DFT results

Task: estimate the r²SCAN result for a pair made of Cu at an interstitial site and B incorporated on the Si sublattice in alpha-quartz SiO₂ in P3₂21, #154 (charge state 0, C1 symmetry).
Answer: average distance between the defect B atom and 2 neighboring O atoms 1.425 angstrom and total spin magnetic moment 0 Bohr magnetons